DFT results

compound, symmetry, theory, result
GdRhTe, F-43m, Boltzmann equation in r2SCAN, "Wigner coherence term as a fraction of the total lattice thermal conductivity at 300 K (r2SCAN, Boltzmann transport) 1.68 %; mean fractional phonon linewidth ⟨Γ/ω⟩ at T = 300 K from r²SCAN 1.0 %"
NbLi5O5, C2/m, Boltzmann equation in r2SCAN, "Wigner coherence term as a fraction of the total lattice thermal conductivity at 300 K (r2SCAN, Boltzmann transport) 18.88 %; r2SCAN anisotropy ratio (max/min) of the lattice thermal conductivity κ_L at 300 K 2.48; smallest principal value of the lattice thermal conductivity tensor at 300 K calculated with the r²SCAN functional 2.57 W/mK; mean fractional phonon linewidth ⟨Γ/ω⟩ at T = 300 K from r²SCAN 5.6 %; direction-averaged lattice contribution to the thermal conductivity at 300 K from Boltzmann transport theory at the r2SCAN level 3.94 W/mK"